Simulation summary

| Formula | Case | Method | Remark | Result |
|---|---|---|---|---|
| p(2×2) asymmetric-dimer reconstruction of clean Si(100) | surface Si atom (bonded to 3 Si, and to B of the adsorbate; 0.2 Å below the adsorbate-free surface's top heavy atom) beside intact adsorbed BCl3, coverage = 0.85/nm2 | r2SCAN ΔSCF on r2SCAN+rVV10 geometries | its lab check passed, but had no case like this; at best metastable, as a reacted form is lower | binding energy E$_{b}$ of the silicon 2p3/2 level with respect to the vacuum level of the surface without adsorbates (calibrated to one measured line) 103.98 eV; Si 2p3/2 CLS relative to the substrate component -0.26 eV; Si 2p3/2 core-level shift excluding final-state screening, relative to the same line of the substrate -0.38 eV; screening component of the substrate-referenced silicon 2p3/2 binding-energy shift 0.12 eV |
| bare α-Al2O3(0001) | Si atom (bonded to 3 O of the surface) of reacted SiH2 (split into Si (on O) and 2 × H (on Al)), coverage 0.73 per nm² | HSE06 ΔSCF on r2SCAN+rVV10 geometries | its lab check passed, but had no case like this; other products may be lower | binding energy E$_{b}$ of the silicon 2p3/2 level with respect to the vacuum level of the surface without adsorbates (calibrated to one measured line) 106.45 eV |
| bare (111)-oriented rhodium surface | Si atom (in C2H6ClSi; bonded to 2 C and Cl, and to Rh of the surface) of reacted SiMe2Cl2 (split into C2H6ClSi (on Rh) and Cl (on Rh)), coverage = 1.01/nm2 | r2SCAN ΔSCF on r2SCAN+rVV10 geometries | its lab check passed, but had no case like this; other products may be lower | silicon 2p3/2 electron binding energy below the Fermi level after calibration against a single experimental peak 99.95 eV |
| Ir(111)-(2×2) with 0.25 ML of O in fcc sites | Si atom (bonded to 2 H and 2 I, and to O of the surface) of intact adsorbed SiH2I2, coverage = 0.98/nm2 | PBEsol ΔSCF on r2SCAN+rVV10 geometries | its lab check passed, but had no case like this; at best metastable, as a reacted form is lower | silicon 2p3/2 electron binding energy below the Fermi level after calibration against a single experimental peak 100.52 eV |
| bare (111)-oriented copper surface | Si atom (in Br3Si; bonded to 3 Br, and to 3 Cu of the surface) of reacted SiBr4 (split into Br3Si (on Cu) and Br (on Cu)), coverage = 1.14/nm2 | PBEsol ΔSCF on r2SCAN+rVV10 geometries | its lab check passed, but had no case like this; other products may be lower | silicon 2p3/2 electron binding energy below the Fermi level after calibration against a single experimental peak 101.33 eV |
| bare monoclinic HfO2(-111) | Si atom (bonded to N and 3 C; one of 2 alike) of intact adsorbed SiMe3(NHSiMe3), coverage 0.76 per nm² | HSE06 ΔSCF on r2SCAN+rVV10 geometries | its lab check passed, but had no case like this; at best metastable, as a reacted form is lower | binding energy E$_{b}$ of the silicon 2p3/2 level with respect to the vacuum level of the surface without adsorbates (calibrated to one measured line) 106.42 eV |
| bare CoSi2(111), ending in a Si-Co-Si trilayer | surface Si atom (bonded to 3 Co and 2 Si, and to O of the adsorbate; level with the adsorbate-free surface's top heavy atom; one of 2 alike) beside intact adsorbed Si(OEt)4, coverage 0.91 per nm² | PBEsol ΔSCF on r2SCAN+rVV10 geometries | its lab check passed, but had no case like this | silicon 2p3/2 electron binding energy below the Fermi level after calibration against a single experimental peak 99.86 eV; Si 2p3/2 CLS relative to the substrate component 0.28 eV |
| clean NiSi(010) surface (indexed in Pnma with b as the shortest axis) | Si atom (bonded to 2 H and N, and to Ni of the surface) of intact adsorbed trisilylamine, coverage = 0.89/nm2 | PBEsol ΔSCF on r2SCAN+rVV10 geometries | its lab check passed, but had no case like this; the thin slab distorts; the surface is metastable, as it has a lower form; partly dissociated, with a bond stretched by over 18%; at best metastable, as a reacted form is lower | silicon 2p3/2 electron binding energy below the Fermi level after calibration against a single experimental peak 100.65 eV; Si 2p3/2 CLS relative to the substrate component 0.88 eV |